substitutional S on the C sublattice with added H, close to the interface of SiO2 on 4H-SiC(11-20), interface 1, 2.2 Å inside the 4H-SiC; r2SCAN (remark: one site in one model; not checked against measurements); binding energy (positive if bound) relative to interstitial H 6.8 Å into the 4H-SiC (Fermi level at the VBM of 4H-SiC): 1.45 eV; binding energy (positive if bound) relative to interstitial H 6.8 Å into the 4H-SiC (Fermi level at mid-gap of 4H-SiC): 2.54 eV; binding energy (positive if bound) relative to interstitial H 6.8 Å into the 4H-SiC (Fermi level at the CBM of 4H-SiC): 0.46 eV